Calculated properties

rev-vdW-DF2 gives HexSH adsorbed on TiN(111), with a full layer of NH in the places of the next N (non-dissociative adsorption, θ = 0.68 nm⁻²) (remark: not checked against measurements; an idealized termination) an E_slab+ads − E_slab − E_ads,free of -0.63 eV.
ωB97M-V//ωB97X-D3(BJ) predicts that the W(C6H6)(CO)⁻ + CO channel of dissociative attachment to W(C6H6)(CO)2 in the gas phase (remark: not checked against measurements; a ground state's spin is unsure) has a thermochemical threshold at 0 K of 1.42 eV.
r²SCAN with half a core hole gives an O atom (of a hydroxyl; neighbours Zn at 2.00 Å (which has 4 O), In at 2.16 Å (5 O), In at 2.60 Å (6 O); H at 0.977 Å; 0.98 Å from the defect) at interstitial H (charge +1; as a hydroxyl; nearest metals Zn at 2.3 Å, In at 2.5 Å, Zn at 2.8 Å, In at 2.9 Å and Zn at 3.1 Å) in amorphous InGaZnO4 (cooled at 270 K/ps) (1 eV broadening, energy scale calibrated to ZnO's measured peak) (remark: not checked against measurements; a learned potential made the glass) a cross section at the 1st of 2 maxima in the O K-edge NEXAFS spectrum of 1.00 Mb and a peak absorption cross section at the oxygen K edge (2nd peak out of 2) of 1.13 Mb.
rev-vdW-DF2 predicts that the reaction Ru(EtCp)* + O* → Ru* + cyclo[C(CH2CH3)(O)CHCHCHCH]* on Ru(0001) (remark: this method missed its lab check; only an estimate, as no saddle converged) has an energy barrier measured from the isolated adsorbed reactants of 2.27 eV.
rev-vdW-DF2 gives the reaction SiH2F2* → SiHF2* + H* on Si-terminated hexagonal MoSi2(10-11) (remark: not checked against measurements; the surface itself rearranges; a pose with a barely broken bond is lower) a ΔE_rxn (species adsorbed separately) of -0.77 eV.
r²SCAN+rVV10 gives RuO4 adsorbed on bare C54-TiSi2(001) (coverage 0.64 per nm², intact) (remark: not checked against measurements; partly dissociated, with a bond stretched by over 18%; the thin slab distorts; the surface is metastable, as it has a lower form; at best metastable, as a reacted form is lower in r2SCAN+rVV10; a bond of the surface opens) an E_slab+ads − E_slab − E_ads,free of -10.50 eV.
ωB97X-D3(BJ) gives gaseous AlF3⁺ (doublet, cation of: aluminium trifluoride) a Hirshfeld charge q(Al) of 1.16 e, a minimum Hirshfeld charge on a single F atom of -0.20 e, a maximum Hirshfeld atomic charge q_max(F) of 0.02 e, a Hirshfeld ρs(Al) of 0.00, a lowest Hirshfeld spin population (Nα − Nβ) on one F atom of 0.00 and a maximum Hirshfeld spin population ρs(F) of 0.50.
binary-encounter-Bethe (BEB) theory on Hartree-Fock orbitals with an ωB97M-V threshold gives gaseous SiHF2 (name: difluorosilyl radical) (remark: not checked against measurements) a total electron ionization cross section at 70 eV of 4.62 Å², a total electron ionization cross section at 100 eV of 4.77 Å², a total electron ionization cross section at 200 eV of 4.16 Å², a total electron ionization cross section at 500 eV of 2.65 Å² and a total electron ionization cross section at 1000 eV of 1.66 Å².